crystal, symmetry, case, method, remark, initial-state N 1s core-level binding energy shift relative to the pristine crystal for an atom 1.4 Å from the defect center [eV], "Si 2p binding energy shift from the defect-free crystal in the initial-state approximation, for one atom 1.7 Å from the defect centre (lower value of 2 site types at this distance) [eV]", "Si 2p BE shift vs. defect-free bulk in the initial-state approximation (single atom 1.7 Å from the defect centre, higher-valued of 2 environments at this distance) [eV]", initial-state Si 2p core-level binding energy shift relative to the pristine crystal for an atom 1.8 Å from the defect center [eV], "initial-state ΔBE(N 1s) w.r.t. perfect crystal (one atom at r = 2.9 Å from defect center, 3rd highest value of 3 site types at this r) [eV]", "nitrogen 1s initial-state chemical shift in binding energy, referenced to the perfect lattice, for the atom with the 2nd highest value among 3 distinct kinds lying 2.9 Å from the centre of the defect [eV]"
beta-Si3N4, P63/m, "O-O pair (O_i–O_i), charge -2, on the N site with 3 Si at 1.73 to 1.74 Å", DFT (r2SCAN), such values missed their lab check, -1.27, -1.96, -1.15, -0.99, -1.28, -1.19